Formula, Space group, Case, Theory, Remark, "Mean in-plane stress, positive in tension [GPa]"
STO, R3m, (11-20) in-plane biaxial strain of +1.5%, rev-vdW-DF2, -, 4.261
PdAg₂P₂O₇, C2/c, (010) in-plane biaxial strain of +2%, DFT (LDA), -, 1.992
Ni₂PrB₂C, I4/mmm, (110) in-plane biaxial strain of +2.4%, DFT-PBEsol, -, 7.715
Ge₁₅Si, P3m1, (0001) in-plane biaxial strain of -2.4%, DFT-PBE, -, -4.066
MoW₂Ta₂N₅, P3m1, "(0001) plane strained biaxially by +2.4%, remaining dimensions unchanged", DFT-PBEsol, -, 18.34
α-silicon nitride, -, (10-10) in-plane biaxial strain of -2.4%, DFT-PBE, -, -11.58
tetragonal perovskite strontium hafnate, -, (001) in-plane biaxial strain of +3%, DFT-PBE, -, 8.097
4H-Ge, P63/mmc, +2% biaxial strain in the (0001) plane, DFT-r2SCAN, -, 3.262
cubic GeTe, Fm-3m, "+3% biaxial strain in the (001) plane, other dimensions held", DFT-PBE, -, 3.566
Sn4SeTe3, P4/mmm, -3% biaxial strain in the (001) plane, DFT-r2SCAN, -, -4.793
thallium monotelluride, I4/mcm, (100) in-plane biaxial strain of +1%, DFT-PBE, -, 0.445
Zn₃Hg₂SeTe₄, Imm2, (001) in-plane biaxial strain of -1.5%, DFT (LDA), -, -0.911
AlGaCu₂O₄, C2/m, (001) in-plane biaxial strain of -1.5%, DFT-PBE, doubtful, -5.636
CuLaSrO₄, Cmmm, (001) in-plane biaxial strain of -2.4%, DFT-PBEsol, doubtful, -6.303
CuW, P4/mmm, "(001) plane strained biaxially by -3%, remaining dimensions unchanged", DFT-PBE, doubtful, -18.38
Hf2ZrTiO8, P-42m, -1% biaxial strain in the (001) plane, DFT (LDA), -, -5.309